Computed values

Within HSE06, a hafnium dopant on a silicon site in β-Si3N4 (charge -1, spin 1/2, about Cs symmetry, nucleus: Si with 4 N at 1.67 to 1.77 Å, 2.95 Å from the atom with the most spin) (remark: the isotropic part lacks core polarization) is found to have a weakest principal silicon-29 hyperfine coupling of -16.4 MHz, an intermediate-magnitude principal value of the ²⁹Si hyperfine tensor of -16.9 MHz and a ²⁹Si HF tensor principal value Aii (largest in magnitude) of -18.8 MHz.
Within HSE06, an interstitial oxygen atom complexed with an interstitial hydrogen atom in Si-I (charge 0, spin 1/2, about Cs symmetry, nucleus: Si with 4 Si at 2.35 to 2.36 Å, 3.51 Å from the atom with the most spin, mean of 2 alike) (remark: this charge is never the stable one; probably depends on the cell's size; the isotropic part lacks core polarization) is found to have a weakest principal silicon-29 hyperfine coupling of -22.4 MHz, an intermediate-magnitude principal value of the ²⁹Si hyperfine tensor of -24.6 MHz and a ²⁹Si HF tensor principal value Aii (largest in magnitude) of -26.6 MHz.